SrAg2S2 in I41/amd (uniaxially strained by +1% along [110]) was studied in PET-OMat-S (machine-learned potential), where its V/N equals 24.6 Å³/atom.

Within MACE-MPA-0 (machine-learned potential), NaBiHf2O6 in Imm2 (+2% uniaxial strain along [001]) is found to have a V/N of 13.6 Å³/atom.

LiCdPTe4 in I-4 was studied in PET-OMat-S (machine-learned potential), where its V/N equals 35.4 Å³/atom.

Within HISS, Pb3STe2 in P-3m1 is found to have a V/N of 31.4 Å³/atom.

Within PET-OMat-S (machine-learned potential), Nb3Zn in Pm-3m is found to have a V/N of 17.3 Å³/atom.

Within EAM (force field), MoPd3 in I4/mmm is found to have a V/N of 15.6 Å³/atom.

Within MACE-MPA-0 (machine-learned potential), Ti3VRh2Pt2 in Fmmm (remark: not the ground state) is found to have a V/N of 15.0 Å³/atom.

Ba3Zn2O5 in Immm was studied in DFT (r2SCAN), where its V/N equals 16.8 Å³/atom.